Computed values

Task: estimate the GGA-PBEsol result for a freestanding sheet of TaSe₂.
Answer: work function 4.69 eV

Q: What does r²SCAN give for Hf₃Nb₃Al₆C₁₀ [P3m1] (at a pressure of 10 GPa)?
A: The volume is 11.0 Å³/atom.